{"formula": "tetragonal Sr2AgZn4Ga3", "sg": "#115", "case": "neutral native Zn interstitial (Zn_i), 30-atom simulation cell", "xc": "r²SCAN+rVV10", "density of states within about 0.4 eV of the Fermi energy [states/eV per atom]": 0.384}
{"formula": "tetragonal IrNiSi", "sg": "#129", "xc": "DFT-PBEsol", "density of states within about 0.4 eV of the Fermi energy [states/eV per atom]": 0.817}
{"formula": "cubic AgCu2", "sg": "#227", "case": "In at the Ag position (In_Ag), substitution level 1/8", "xc": "DFT-PBEsol", "density of states within about 0.4 eV of the Fermi energy [states/eV per atom]": 0.328}
{"formula": "hcp Co", "xc": "DFT-HSE06", "density of states within about 0.4 eV of the Fermi energy [states/eV per atom]": 0.543, "electron spin polarization in an energy window around EF [%]": -64.26, "largest local magnetic moment (spin contribution) [Bohr magnetons]": 2.000, "observed": "ordered moment = 1.72 μB (for Co, 0 K, neutron diffraction)"}
{"formula": "cubic Ca8PN4", "sg": "#216", "xc": "optPBE-vdW", "density of states within about 0.4 eV of the Fermi energy [states/eV per atom]": 0.199}
{"formula": "orthorhombic Ta2NiPd3Au2", "sg": "#21", "xc": "BEEF-vdW", "density of states within about 0.4 eV of the Fermi energy [states/eV per atom]": 0.674, "enthalpy of mixing ΔH_mix from the I4/mmm end members TaPd2Au and TaNi2Au [meV/atom]": 22.34}
{"formula": "tetragonal Ta4Al5", "sg": "#139", "case": "neutral H interstitial defect (H_i), 27-atom simulation cell", "xc": "HSE12s", "density of states within about 0.4 eV of the Fermi energy [states/eV per atom]": 0.320}
{"formula": "tetragonal Mg2Rh", "sg": "#140", "case": "Ag at the Mg position (Ag_Mg), substitution level 1/16", "xc": "DFT-HSE06", "density of states within about 0.4 eV of the Fermi energy [states/eV per atom]": 0.272}
{"formula": "tetragonal YbRhIn5", "sg": "#123", "case": "neutral C interstitial defect (C_i), 28-atom simulation cell", "xc": "DFT-r2SCAN", "remark": "doubtful: the average over energy may be far from the value at the Fermi level itself, and can even change the other way", "density of states within about 0.4 eV of the Fermi energy [states/eV per atom]": 1.016}
{"formula": "Hf7ZrN8", "sg": "P-1", "xc": "DFT (LDA)", "density of states within about 0.4 eV of the Fermi energy [states/eV per atom]": 0.307}
{"formula": "tetragonal Ni4PdAl3", "sg": "#123", "xc": "vdW-DF3-opt2", "density of states within about 0.4 eV of the Fermi energy [states/eV per atom]": 0.419}
{"formula": "cubic Ir2ZnGa", "sg": "#225", "case": "Ge at the Ga position (Ge_Ga), substitution level 1/8", "xc": "mBEEF", "density of states within about 0.4 eV of the Fermi energy [states/eV per atom]": 0.267}
{"formula": "triclinic Y3Rh4In7", "sg": "#2", "case": "neutral Rh monovacancy (V_Rh) (9-fold site), 28-atom simulation cell", "xc": "DFT-r2SCAN", "density of states within about 0.4 eV of the Fermi energy [states/eV per atom]": 0.503}
{"formula": "monoclinic Ti2VC2", "sg": "#12", "case": "neutral vanadium-on-Ti antisite (4-fold site), 30-atom simulation cell", "xc": "DFT-PBEsol", "density of states within about 0.4 eV of the Fermi energy [states/eV per atom]": 0.565}
{"formula": "corundum-type Ti2O3", "sg": "R-3c", "case": "Al substituting for Ti, 1 in 16", "xc": "GFN1-xTB (tight binding)", "density of states within about 0.4 eV of the Fermi energy [states/eV per atom]": 1.432}
{"formula": "cubic LaTa4O12", "sg": "#229", "case": "Nb at the Ta position (Nb_Ta), substitution level 1/8", "xc": "vdW-DF-C09", "density of states within about 0.4 eV of the Fermi energy [states/eV per atom]": 0.366}
{"formula": "tetragonal IrPt2Ni3Al6", "sg": "#99", "xc": "r²SCAN+rVV10", "density of states within about 0.4 eV of the Fermi energy [states/eV per atom]": 0.377}
{"formula": "Ti4InSnC2", "sg": "P-6m2", "xc": "LAK", "density of states within about 0.4 eV of the Fermi energy [states/eV per atom]": 0.388}
{"formula": "monoclinic Co4Ag4Cu3Ru", "sg": "#8", "xc": "DFT-PBEsol", "density of states within about 0.4 eV of the Fermi energy [states/eV per atom]": 0.896, "electron spin polarization in an energy window around EF [%]": -48.98, "largest local magnetic moment (spin contribution) [Bohr magnetons]": 1.842}
{"formula": "orthorhombic La3ZnO", "sg": "#74", "case": "neutral Zn monovacancy (V_Zn), 30-atom simulation cell", "xc": "optPBE-vdW", "density of states within about 0.4 eV of the Fermi energy [states/eV per atom]": 0.886}
{"formula": "tetragonal Mo5Ir4Rh", "sg": "#123", "case": "W at the Mo position (W_Mo) (site 2 of 3), 10% W doping", "xc": "DFT-PBEsol", "density of states within about 0.4 eV of the Fermi energy [states/eV per atom]": 0.626}
{"formula": "WRh6Sn", "sg": "P4/mmm", "case": "Mo substituting for W, 1 in 4", "xc": "DFT-HSE06", "density of states within about 0.4 eV of the Fermi energy [states/eV per atom]": 0.409}
{"formula": "TaTi19Rh12", "sg": "I4/mmm", "xc": "r²SCAN+SOC", "density of states within about 0.4 eV of the Fermi energy [states/eV per atom]": 0.795}
{"formula": "tetragonal TaMoN", "sg": "#129", "case": "Sc at the Ta position (Sc_Ta), substitution level 1/8", "xc": "HSE12s", "density of states within about 0.4 eV of the Fermi energy [states/eV per atom]": 0.198}
{"formula": "tetragonal Sr2MgIn3Al4", "sg": "#115", "case": "Ga at the Al position (Ga_Al) (site 1 of 3), substitution level 1/16", "xc": "TM", "density of states within about 0.4 eV of the Fermi energy [states/eV per atom]": 0.285}
{"formula": "monoclinic Pt2SSe2Te", "sg": "#8", "xc": "HISS", "density of states within about 0.4 eV of the Fermi energy [states/eV per atom]": 0.085}
{"formula": "Zr2BiAs", "sg": "P63/mmc", "case": "Mg substituting for Bi, 1 in 8", "xc": "EV93", "density of states within about 0.4 eV of the Fermi energy [states/eV per atom]": 0.457}
{"formula": "trigonal TaW2MoP4", "sg": "#156", "case": "S at the P position (S_P) (next to 3 Mo and 3 W), substitution level 1/16", "xc": "MS-B86bl", "density of states within about 0.4 eV of the Fermi energy [states/eV per atom]": 0.408}
{"formula": "tetragonal Sr3Ir4Sn4", "sg": "#121", "case": "neutral Sn-on-Ir antisite (Sn_Ir), 33-atom simulation cell", "xc": "r²SCAN+SOC", "density of states within about 0.4 eV of the Fermi energy [states/eV per atom]": 0.327}
{"formula": "tetragonal Ti8AgAuGa6", "sg": "#139", "xc": "DFT (LDA)", "density of states within about 0.4 eV of the Fermi energy [states/eV per atom]": 0.844}
{"formula": "tetragonal BaAgO2", "sg": "#123", "xc": "DFT-PBEsol", "density of states within about 0.4 eV of the Fermi energy [states/eV per atom]": 0.226}
{"formula": "hexagonal MoAl5", "sg": "#182", "case": "Sn at the Al position (Sn_Al) (site 2 of 3), substitution level 1/30", "xc": "DFT (LDA)", "density of states within about 0.4 eV of the Fermi energy [states/eV per atom]": 0.202}